Simulation summary

When KRuWO6 (space group P4/nmm) is calculated with DFT-r2SCAN, the calculated least direct gap is 0.86 eV. When RbLaS2 (space group R-3m) is calculated with DFT-HSE06, the calculated least direct gap is 3.74 eV. When Li9GeAsS (space group Imm2) is calculated with DFT-HSE06, the calculated least direct gap is 0.49 eV, the density is 2.37 g/cm³ and the energy above competing phases is 56 meV/atom. When Rb3VSe4 (space group I-43m) is calculated with DFT-PBE, the calculated least direct gap is 1.22 eV. We ran DFT-HSE06 on LiAl(CN2)2 (space group Pnnm) and found that its calculated least direct gap is 4.85 eV. When Rb3Cu3As2 (space group R-3m) is calculated with DFT-HSE06, the calculated least direct gap is 2.07 eV, the density is 4.42 g/cm³ and the energy above competing phases is -49 meV/atom. When Rb2Al2Sb2O7 (space group P-3m1) is calculated with DFT-HSE06, the calculated least direct gap is 4.79 eV. When LaGdPtTe3 (space group Cmcm) is calculated with DFT-r2SCAN, the calculated least direct gap is 0.23 eV. When K2UO4 (space group I4/mmm) is calculated with DFT-PBE, the calculated least direct gap is 2.06 eV. When RuBr2Cl6 (space group P-1) is calculated with DFT-r2SCAN, the calculated least direct gap is 0.84 eV. We ran DFT-HSE06 on wurtz-kesterite Ag2ZnSiS4 and found that its calculated least direct gap is 3.07 eV. Experiment gives it an optical gap of 3.28 eV. When CsYbI3 (space group Pnma) is calculated with DFT-HSE06, the calculated least direct gap is 3.14 eV. We ran DFT-HSE06 on RbAl(SeO4)2 (space group C2/m) and found that its calculated least direct gap is 5.88 eV. We ran DFT-HSE06 on Cs2GeF6 (space group P-3m1) and found that its calculated least direct gap is 8.54 eV, its density is 4.37 g/cm³ and its energy above competing phases is 16 meV/atom. Measurements on Cs2GeF6 (Fm-3m) find a density of 4.1 g/cm³ (298 K). When YbSO4 (space group Cmcm) is calculated with DFT-HSE06, the calculated least direct gap is 3.32 eV. We ran DFT-HSE06 on Sb3AsS6 (space group Pmc21) and found that its calculated least direct gap is 1.48 eV.